Simulation summary

## RhAs4 [P2_1/c]
r2SCAN results
average interband ε₂ between 800 and 2500 nm: 16

## Y11Zn4Al9 [Cmmm]
r2SCAN results
average interband ε₂ between 800 and 2500 nm: 33

## Tm2Au2Sn [P4_2/mnm]
r2SCAN results
average interband ε₂ between 800 and 2500 nm: 45

## Ru3AuAl4 [Pmmm]
r2SCAN results
average interband ε₂ between 800 and 2500 nm: 15

## ordered Sr0.5Ca0.5IrSi [P4mm]
r2SCAN results
average interband ε₂ between 800 and 2500 nm: 13

## ScZr3Zn4 [P4/mmm]
r2SCAN results
average interband ε₂ between 800 and 2500 nm: 28

## SrIr2As2 [I4/mmm]
r2SCAN results
average interband ε₂ between 800 and 2500 nm: 11

## ScCoGe3 [Cmmm]
r2SCAN results
average interband ε₂ between 800 and 2500 nm: 17